Relaxed structures from a DFT study of interstitial N at the threading mixed (a+c) dislocation in GaN (P63mc)

They can include metastable forms and reference structures, such as a clean host or a free molecule. Learned potentials proposed many of the starting structures, and made any amorphous part.

The defect in the dipole's cell (Ga336N337, charge +2, net moment 1 μB), relaxed in r2SCAN:
673
Lattice="19.2073 -19.3712 2.4399 18.9034 19.3712 -3.2153 0 0 10.3674" pbc="T T T"
N 21.73 9.214 -1.775
N 17.012 11.964 -1.835
N 23.361 11.996 -1.793
N 15.628 14.796 -1.766
N 20.206 11.975 -1.746
N 18.799 14.754 -1.639
N 21.96 14.761 -1.629
Ga 28.043 7.465 -1.523
Ga 13.728 10.109 -1.495
Ga 15.315 7.264 -1.359
Ga 26.46 10.173 -1.381
N 20.655 17.537 -1.422
N 17.492 17.56 -1.426
Ga 15.422 12.91 -1.259
Ga 24.918 7.434 -1.211
Ga 16.931 10.092 -1.246
Ga 23.316 10.163 -1.181
Ga 24.957 12.923 -1.187
Ga 26.619 4.731 -1.143
Ga 18.561 7.34 -1.132
Ga 21.765 7.392 -1.087
Ga 20.14 10.127 -1.138
Ga 18.624 12.887 -1.104
Ga 21.805 12.908 -1.082
Ga 17.252 15.684 -0.965
Ga 20.329 4.617 -0.917
Ga 23.501 4.665 -0.95
Ga 20.411 15.672 -0.923
Ga 28.605 2.092 -0.801
Ga 25.424 1.959 -0.714
Ga 19.114 18.449 -0.702
Ga 35.335 0.957 -0.632
Ga 32.154 1.195 -0.635
Ga 19.125 1.828 -0.633
Ga 22.271 1.891 -0.648
Ga 24.127 -0.829 -0.353
Ga 27.208 -0.703 -0.389
N 32.604 4.815 -0.406
N 7.084 4.648 -0.271
Ga 12.849 0.538 -0.13
Ga 34.166 3.759 -0.129
N 10.361 4.577 -0.098
Ga 9.886 0.844 0.033
Ga 6.738 0.917 0.043
N 8.868 7.4 -0.042
Ga 3.575 0.923 0.055
N 10.542 10.193 0.143
N 29.531 4.834 0.241
N 12.13 7.312 0.248
Ga 16.789 -3.799 0.303
Ga 5.448 3.699 0.269
Ga 8.658 3.665 0.341
N 31.714 -4.516 0.364
N 13.734 4.396 0.422
N 27.975 7.489 0.418
Ga 28.093 -6.56 0.466
Ga 7.213 6.469 0.468
N 13.751 10.143 0.473
Ga 11.933 3.569 0.569
Ga 31.2 4.229 0.647
N 15.343 7.264 0.612
N 26.412 10.194 0.563
N 12.209 -4.769 0.716
Ga 10.434 6.406 0.662
N 24.896 7.424 0.735
N 16.939 10.107 0.717
N 15.409 12.943 0.704
Ga 15.404 -6.588 0.82
Ga 30.325 -3.327 0.807
N 26.593 4.698 0.799
N 18.576 7.324 0.83
N 20.131 10.132 0.818
N 23.29 10.171 0.769
N 24.907 12.955 0.761
N 10.653 -7.433 0.872
Ga 31.4 -6.408 0.885
N 17.13 4.497 0.928
Ga 29.599 6.647 0.868
N 21.766 7.376 0.866
Ga 12.104 9.179 0.912
N 18.6 12.911 0.854
N 21.769 12.932 0.871
N 33.543 -1.69 1.015
N 20.361 4.581 1.042
N 23.521 4.628 1.001
Ga 13.686 6.274 1.041
Ga 28.023 9.295 1.049
N 17.173 15.716 0.992
N 20.352 15.706 1.032
N 30.472 -1.383 1.136
N 7.565 -7.381 1.227
Ga 13.851 -4.059 1.175
N 25.509 1.885 1.243
N 28.72 2.015 1.159
Ga 15.309 9.145 1.223
Ga 13.754 12.002 1.152
Ga 12.285 -6.579 1.323
N 9.236 -4.661 1.259
Ga 33.339 -3.583 1.342
N 35.347 1.007 1.327
N 32.14 1.22 1.324
N 16.007 1.638 1.345
N 19.163 1.781 1.325
N 22.328 1.841 1.309
Ga 26.503 6.548 1.301
Ga 24.889 9.258 1.334
N 19.053 18.49 1.251
Ga 28.186 3.855 1.383
Ga 16.967 6.387 1.415
Ga 18.535 9.188 1.419
Ga 16.978 11.96 1.386
Ga 23.36 11.997 1.442
Ga 10.701 -9.231 1.486
N 6.18 -4.602 1.493
Ga 20.199 6.449 1.549
Ga 23.375 6.488 1.511
Ga 21.733 9.226 1.457
Ga 20.188 11.972 1.483
Ga 15.516 14.771 1.465
N 11.205 -1.981 1.557
N 21.069 -0.959 1.641
N 24.229 -0.908 1.6
N 27.397 -0.836 1.553
Ga 15.593 3.509 1.58
Ga 18.748 14.737 1.588
Ga 21.931 14.749 1.602
N 8.067 -1.842 1.681
N 14.759 -1.365 1.694
N 17.895 -1.056 1.709
Ga 18.806 3.651 1.738
Ga 25.13 3.75 1.666
Ga 9.176 -6.497 1.771
Ga 10.839 -3.819 1.842
N 4.912 -1.825 1.762
Ga 35.178 -0.877 1.754
N 12.832 0.574 1.799
Ga 21.991 3.707 1.758
N 34.116 3.806 1.806
Ga 17.448 17.527 1.798
Ga 20.621 17.514 1.806
N 23.037 -3.702 1.916
N 26.274 -3.664 1.922
Ga 32.074 -0.677 1.851
N 19.875 -3.747 2.002
N 3.6 0.949 2.01
N 6.763 0.948 1.997
N 9.901 0.89 1.985
Ga 23.962 0.971 2.024
Ga 27.18 1.07 1.965
N 23.071 -14.721 2.127
Ga 7.782 -3.701 2.131
Ga 17.661 0.831 2.093
Ga 20.795 0.917 2.062
Ga 30.487 1.918 2.125
Ga 33.827 1.945 2.112
N 19.897 -14.726 2.189
N 21.629 -6.484 2.175
N 24.83 -6.452 2.165
N 16.773 -3.882 2.239
Ga 14.652 0.577 2.243
N 5.473 3.728 2.227
N 21.632 -11.979 2.269
N 24.831 -11.964 2.26
N 23.276 -9.219 2.262
N 26.492 -9.2 2.336
Ga 4.658 -3.685 2.258
Ga 25.861 -1.769 2.329
N 8.69 3.707 2.303
N 16.774 -14.675 2.379
N 18.475 -11.977 2.423
N 20.097 -9.249 2.351
N 18.48 -6.538 2.358
N 28.075 -6.46 2.364
Ga 19.541 -1.882 2.422
Ga 22.696 -1.83 2.357
Ga 28.978 -1.73 2.357
Ga 12.878 -1.397 2.399
Ga 9.712 -0.998 2.383
N 7.238 6.497 2.428
Ga 19.614 -18.453 2.527
N 29.658 -3.737 2.514
Ga 16.384 -2.037 2.521
Ga 3.368 -0.918 2.495
Ga 6.534 -0.924 2.453
N 11.966 3.603 2.528
N 31.049 3.789 2.457
N 16.946 -9.256 2.605
Ga 24.668 -4.571 2.634
N 10.467 6.436 2.629
Ga 21.479 -15.684 2.725
N 15.351 -11.927 2.733
Ga 21.487 -4.619 2.67
Ga 11.566 1.702 2.718
Ga 2.051 1.848 2.736
Ga 8.39 1.823 2.73
Ga 5.219 1.856 2.716
Ga 18.339 -15.685 2.834
Ga 23.236 -7.365 2.838
N 15.348 -6.561 2.758
N 31.396 -6.372 2.824
Ga 18.387 -4.684 2.842
Ga 27.932 -4.564 2.784
N 29.549 6.55 2.805
Ga 20.065 -12.922 2.937
Ga 23.224 -12.908 2.857
Ga 21.699 -10.153 2.935
Ga 24.871 -10.13 2.923
Ga 20.09 -7.411 2.939
Ga 26.42 -7.347 2.931
Ga 32.697 4.665 2.865
N 12.123 9.199 2.884
N 13.796 -9.238 2.997
N 13.734 -3.777 2.993
Ga 7.103 4.618 2.952
N 13.738 6.296 3.018
N 27.978 9.253 2.989
Ga 18.556 -10.168 3.108
Ga 28.09 -10.122 3.068
Ga 10.363 4.531 3.115
N 13.741 12.051 3.121
Ga 16.942 -12.896 3.166
N 12.213 -11.89 3.188
Ga 16.974 -7.439 3.222
Ga 29.722 -7.315 3.227
N 26.454 6.496 3.244
Ga 8.855 7.381 3.175
N 15.326 9.16 3.192
N 12.223 -6.524 3.262
Ga 15.321 -4.722 3.317
N 33.17 -3.569 3.266
N 28.1 3.753 3.326
N 24.863 9.238 3.28
Ga 15.426 -10.134 3.433
N 10.645 -9.201 3.428
N 16.988 6.374 3.379
N 18.543 9.189 3.379
N 21.726 9.216 3.409
Ga 10.498 10.192 3.359
N 16.984 11.983 3.351
N 20.194 11.982 3.439
N 23.355 11.998 3.391
N 15.506 14.825 3.426
Ga 31.435 -4.5 3.48
N 15.536 3.52 3.521
Ga 29.672 4.786 3.516
N 20.188 6.427 3.504
N 23.343 6.456 3.46
Ga 12.085 7.289 3.458
N 18.758 14.763 3.547
Ga 13.857 -12.766 3.579
N 25.065 3.699 3.609
N 21.945 14.764 3.555
Ga 13.847 -7.44 3.658
N 9.115 -6.457 3.714
N 35.107 -0.833 3.707
N 18.766 3.621 3.696
N 21.943 3.664 3.71
Ga 13.758 4.41 3.652
Ga 28.04 7.468 3.665
Ga 13.701 10.14 3.674
N 10.743 -3.735 3.777
N 32.045 -0.612 3.783
Ga 15.307 7.275 3.822
Ga 26.458 10.174 3.804
N 20.642 17.538 3.761
N 17.459 17.565 3.755
Ga 12.274 -10.093 3.855
N 27.061 1.016 3.906
N 30.293 1.382 3.947
Ga 16.918 10.104 3.934
Ga 15.379 12.93 3.917
Ga 12.358 -4.722 3.962
N 17.612 0.789 4.042
N 20.739 0.866 4.014
N 23.888 0.916 3.975
Ga 26.612 4.733 4.042
Ga 24.915 7.436 3.973
Ga 20.134 10.131 4.045
Ga 23.313 10.164 4.003
Ga 24.954 12.923 3.997
Ga 10.718 -7.407 4.117
N 7.712 -3.651 4.076
N 33.829 2.058 4.061
Ga 17.082 4.549 4.141
Ga 18.557 7.344 4.051
Ga 21.762 7.393 4.096
Ga 18.607 12.893 4.079
Ga 21.798 12.91 4.102
N 4.597 -3.644 4.208
Ga 33.464 -1.754 4.22
N 14.613 0.548 4.175
Ga 23.499 4.663 4.232
Ga 17.189 15.692 4.203
N 22.634 -1.886 4.307
N 25.784 -1.826 4.269
N 28.895 -1.688 4.256
N 12.823 -1.324 4.334
N 9.651 -0.944 4.342
Ga 20.329 4.616 4.265
Ga 20.39 15.674 4.258
N 19.486 -1.94 4.375
N 3.308 -0.876 4.449
N 6.471 -0.875 4.408
Ga 28.57 2.103 4.383
N 19.632 -18.422 4.484
Ga 7.587 -7.375 4.47
Ga 9.264 -4.685 4.504
N 16.38 -2.118 4.471
Ga 19.126 1.827 4.549
Ga 22.277 1.881 4.533
Ga 25.426 1.946 4.464
Ga 19.098 18.45 4.479
N 21.426 -4.665 4.62
N 24.607 -4.614 4.585
Ga 30.284 -0.493 4.634
Ga 35.345 0.957 4.556
Ga 32.224 1.208 4.582
Ga 15.98 1.713 4.568
N 21.494 -15.659 4.679
Ga 6.169 -4.615 4.731
N 27.841 -4.565 4.725
N 11.502 1.79 4.675
N 1.999 1.889 4.689
N 5.173 1.899 4.671
N 8.349 1.875 4.687
N 18.335 -15.655 4.783
N 23.236 -12.887 4.811
N 23.22 -7.383 4.793
N 18.305 -4.747 4.787
Ga 11.15 -2.069 4.791
Ga 24.168 -0.866 4.822
Ga 27.271 -0.743 4.782
N 32.555 4.753 4.792
N 20.054 -12.907 4.887
N 21.686 -10.151 4.886
N 24.886 -10.116 4.88
N 20.044 -7.436 4.886
N 26.446 -7.34 4.886
Ga 8.034 -1.876 4.909
Ga 14.728 -1.285 4.931
Ga 17.866 -0.995 4.931
Ga 21.027 -0.918 4.868
N 7.085 4.653 4.914
N 28.116 -10.101 5.033
Ga 4.881 -1.848 4.991
N 16.9 -12.889 5.109
N 18.516 -10.175 5.053
Ga 22.978 -3.669 5.143
Ga 26.155 -3.607 5.143
Ga 12.849 0.539 5.054
Ga 34.165 3.758 5.065
N 10.36 4.582 5.086
N 8.87 7.415 5.144
Ga 18.095 -17.517 5.243
N 16.902 -7.48 5.165
N 29.722 -7.275 5.192
Ga 19.845 -3.709 5.235
Ga 9.885 0.846 5.217
Ga 3.576 0.924 5.239
Ga 6.738 0.918 5.227
N 15.2 -4.817 5.254
Ga 29.429 -3.536 5.276
N 10.538 10.24 5.332
Ga 19.951 -14.761 5.424
Ga 23.108 -14.749 5.357
N 15.358 -10.175 5.375
Ga 21.616 -6.461 5.408
Ga 24.789 -6.42 5.389
N 31.357 -4.405 5.404
N 29.56 4.805 5.447
N 12.126 7.325 5.431
N 13.758 -12.873 5.52
Ga 21.659 -11.992 5.502
Ga 24.84 -11.976 5.488
Ga 23.274 -9.213 5.491
Ga 16.787 -3.8 5.487
Ga 5.448 3.701 5.453
Ga 8.658 3.668 5.525
Ga 16.844 -14.736 5.613
Ga 20.117 -9.245 5.587
Ga 26.474 -9.192 5.564
N 13.77 -7.482 5.597
Ga 18.493 -6.514 5.6
Ga 28.014 -6.37 5.559
N 13.729 4.401 5.603
N 27.986 7.478 5.603
N 13.75 10.144 5.646
Ga 18.521 -12 5.661
Ga 7.215 6.477 5.65
N 26.415 10.19 5.747
N 12.211 -10.138 5.794
Ga 16.986 -9.274 5.849
Ga 11.932 3.572 5.752
Ga 10.433 6.413 5.845
N 15.341 7.266 5.793
N 12.208 -4.768 5.899
Ga 31.184 4.066 5.901
N 24.896 7.426 5.918
N 16.938 10.107 5.899
N 15.418 12.946 5.888
N 24.909 12.953 5.944
Ga 15.403 -11.983 5.982
Ga 15.401 -6.588 6.004
Ga 31.312 -6.284 5.984
N 26.592 4.704 5.983
N 18.574 7.325 6.013
N 21.764 7.379 6.049
N 20.131 10.133 6.001
N 23.29 10.172 5.952
N 18.604 12.912 6.038
N 10.652 -7.433 6.056
N 17.127 4.498 6.11
Ga 29.611 6.623 6.054
Ga 12.097 9.194 6.087
N 21.772 12.932 6.055
Ga 13.851 -9.268 6.242
N 33.466 -1.688 6.181
N 20.355 4.584 6.224
N 23.512 4.638 6.182
Ga 13.683 6.278 6.223
Ga 28.027 9.287 6.232
N 17.205 15.727 6.163
N 20.363 15.709 6.213
N 28.631 2.029 6.32
Ga 13.78 11.974 6.324
Ga 12.281 -11.925 6.43
N 7.562 -7.381 6.412
N 9.234 -4.661 6.443
Ga 13.85 -4.058 6.36
Ga 33.11 -3.574 6.439
N 25.459 1.913 6.421
Ga 15.312 9.14 6.404
N 19.061 18.493 6.432
Ga 12.284 -6.579 6.507
N 35.348 1.013 6.516
N 32.233 1.313 6.508
N 16.002 1.639 6.528
N 19.153 1.783 6.507
N 22.306 1.85 6.488
Ga 26.504 6.551 6.485
Ga 24.89 9.259 6.518
N 30.266 -0.487 6.554
Ga 28.184 3.858 6.577
Ga 16.966 6.387 6.597
Ga 18.536 9.187 6.602
Ga 21.733 9.228 6.64
Ga 16.988 11.955 6.569
Ga 23.361 11.996 6.625
Ga 15.587 14.772 6.634
Ga 10.701 -9.232 6.671
N 6.174 -4.601 6.677
N 11.203 -1.981 6.74
N 27.255 -0.754 6.715
Ga 20.197 6.451 6.732
Ga 23.372 6.494 6.695
Ga 20.191 11.971 6.666
N 21.048 -0.955 6.823
N 24.179 -0.889 6.772
Ga 15.593 3.51 6.764
Ga 25.117 3.767 6.847
Ga 18.767 14.738 6.769
Ga 21.938 14.749 6.785
N 4.906 -1.825 6.946
N 8.064 -1.842 6.865
N 14.755 -1.367 6.877
N 17.886 -1.056 6.892
Ga 35.141 -0.875 6.928
Ga 18.802 3.653 6.921
Ga 21.983 3.713 6.939
Ga 9.175 -6.497 6.955
Ga 10.838 -3.819 7.026
Ga 32.089 -0.621 7.028
N 12.83 0.573 6.983
N 34.137 3.841 6.999
Ga 17.464 17.533 6.981
Ga 20.627 17.516 6.989
N 22.993 -3.697 7.1
N 26.128 -3.609 7.088
N 29.303 -3.402 7.129
Ga 27.104 1.108 7.14
N 18.042 -17.469 7.196
N 19.857 -3.748 7.186
N 3.599 0.949 7.194
N 6.761 0.948 7.181
N 9.899 0.89 7.168
Ga 20.781 0.92 7.244
Ga 23.929 0.983 7.199
Ga 30.341 1.465 7.176
N 23.072 -14.719 7.311
Ga 7.779 -3.702 7.314
Ga 28.904 -1.593 7.281
Ga 17.655 0.831 7.277
Ga 33.844 1.989 7.319
N 19.896 -14.726 7.373
N 24.835 -11.955 7.446
N 23.275 -9.217 7.446
N 21.623 -6.486 7.361
N 24.819 -6.439 7.351
N 16.766 -3.884 7.424
Ga 4.651 -3.685 7.441
Ga 14.65 0.577 7.426
N 5.474 3.729 7.41
N 21.632 -11.979 7.453
N 20.094 -9.252 7.534
N 26.5 -9.167 7.53
N 18.475 -6.543 7.543
N 28.062 -6.321 7.55
Ga 22.667 -1.826 7.535
Ga 25.793 -1.737 7.498
N 8.689 3.707 7.487
N 16.767 -14.678 7.557
N 18.47 -11.98 7.606
Ga 19.527 -1.883 7.605
Ga 12.875 -1.396 7.582
Ga 9.71 -0.998 7.567
Ga 6.53 -0.924 7.636
N 7.24 6.501 7.611
Ga 19.616 -18.454 7.712
Ga 16.378 -2.039 7.705
Ga 3.361 -0.919 7.678
N 11.966 3.602 7.711
N 31.061 3.732 7.722
N 16.939 -9.265 7.79
Ga 24.615 -4.561 7.811
Ga 27.839 -4.373 7.765
N 10.469 6.436 7.812
Ga 21.479 -15.683 7.909
N 15.332 -11.95 7.922
N 15.345 -6.565 7.943
Ga 21.465 -4.621 7.853
Ga 11.565 1.701 7.901
Ga 2.051 1.848 7.92
Ga 8.389 1.822 7.914
Ga 5.218 1.856 7.899
Ga 18.336 -15.684 8.017
Ga 23.227 -12.903 8.04
Ga 23.237 -7.364 8.021
N 31.409 -6.313 7.989
Ga 18.377 -4.688 8.027
Ga 32.677 4.681 8.032
N 29.55 6.548 7.989
Ga 20.064 -12.922 8.12
Ga 21.699 -10.152 8.118
Ga 24.88 -10.113 8.1
Ga 20.087 -7.414 8.122
Ga 26.451 -7.29 8.082
Ga 7.104 4.619 8.135
N 12.144 9.186 8.061
Ga 28.094 -10.099 8.245
N 13.793 -9.243 8.181
N 13.732 -3.78 8.178
N 13.744 6.289 8.201
N 27.979 9.251 8.172
Ga 16.938 -12.899 8.35
Ga 18.553 -10.171 8.291
Ga 10.363 4.529 8.298
N 13.8 12.002 8.293
N 12.209 -11.897 8.368
Ga 16.97 -7.446 8.405
Ga 29.698 -7.239 8.365
N 12.223 -6.526 8.446
N 33.239 -3.55 8.423
N 26.456 6.494 8.428
Ga 8.857 7.377 8.359
N 15.344 9.142 8.374
Ga 15.317 -4.726 8.502
N 28.1 3.739 8.52
N 24.866 9.237 8.463
Ga 10.525 10.152 8.542
Ga 15.416 -10.149 8.617
N 10.646 -9.205 8.612
N 16.993 6.368 8.562
N 23.345 6.457 8.644
Ga 12.092 7.277 8.642
N 18.553 9.181 8.562
N 15.539 3.517 8.705
Ga 29.687 4.762 8.665
N 20.191 6.426 8.688
Ga 13.83 -12.812 8.76
Ga 13.845 -7.445 8.842
Ga 31.754 -4.632 8.826
N 25.066 3.707 8.794
Ga 13.761 4.405 8.837
N 9.116 -6.459 8.897
N 35.124 -0.831 8.882
N 18.767 3.621 8.88
N 21.943 3.67 8.893
Ga 12.274 -10.103 9.039
N 10.743 -3.736 8.96
N 32.081 -0.651 8.957
Ga 12.356 -4.724 9.146
N 27.065 1.036 9.108
N 30.244 1.235 9.121
N 17.612 0.789 9.226
N 20.737 0.87 9.198
N 23.88 0.939 9.157
Ga 10.719 -7.411 9.3
N 7.714 -3.652 9.259
N 28.735 -1.748 9.293
N 33.796 2.05 9.276
Ga 17.085 4.546 9.326
N 4.601 -3.645 9.391
Ga 33.508 -1.751 9.426
N 14.613 0.548 9.359
N 22.621 -1.878 9.491
N 25.724 -1.757 9.46
N 12.823 -1.324 9.517
N 9.652 -0.945 9.526
N 19.482 -1.939 9.559
N 3.312 -0.876 9.631
N 6.473 -0.876 9.591
N 19.632 -18.422 9.667
Ga 7.59 -7.378 9.653
Ga 9.265 -4.686 9.687
N 27.921 -4.005 9.72
N 16.379 -2.118 9.655
Ga 30.296 -0.656 9.728
N 21.433 -4.662 9.806
N 24.633 -4.593 9.778
Ga 15.98 1.712 9.752
N 21.496 -15.658 9.862
Ga 6.172 -4.616 9.914
N 28.862 -3.027 9.906
N 11.503 1.789 9.859
N 1.998 1.889 9.873
N 5.173 1.897 9.854
N 8.349 1.873 9.87
N 18.34 -15.651 9.966
N 23.24 -12.882 9.994
N 23.242 -7.371 9.978
N 18.309 -4.745 9.971
Ga 11.151 -2.07 9.974
N 20.059 -12.904 10.07
N 21.694 -10.145 10.07
N 24.895 -10.102 10.06
N 20.053 -7.432 10.07
N 26.493 -7.287 10.059
Ga 8.036 -1.877 10.092
Ga 14.728 -1.286 10.116
Ga 17.864 -0.994 10.116
Ga 21.017 -0.914 10.053
N 18.523 -10.169 10.236
N 28.127 -10.095 10.215
Ga 4.884 -1.848 10.175
N 16.91 -12.876 10.292
N 16.906 -7.476 10.348
Ga 22.978 -3.658 10.329
Ga 26.105 -3.498 10.331
Ga 18.095 -17.516 10.426
N 29.794 -7.276 10.351
N 15.203 -4.817 10.438
Ga 19.848 -3.707 10.419
Ga 23.109 -14.747 10.54
Ga 19.954 -14.759 10.607
N 15.363 -10.167 10.557
Ga 21.625 -6.458 10.591
Ga 24.808 -6.4 10.58
N 13.764 -12.853 10.698
Ga 21.664 -11.988 10.685
Ga 24.843 -11.972 10.67
Ga 23.279 -9.205 10.676
Ga 26.479 -9.198 10.746
Ga 16.858 -14.719 10.802
Ga 18.528 -11.993 10.845
Ga 20.122 -9.24 10.771
N 13.772 -7.481 10.781
Ga 18.498 -6.512 10.782
N 12.211 -10.137 10.979
Ga 16.99 -9.27 11.031
Ga 15.406 -11.976 11.158
Ga 13.852 -9.267 11.425
Ga 12.28 -11.927 11.612
N 18.035 -17.467 12.38
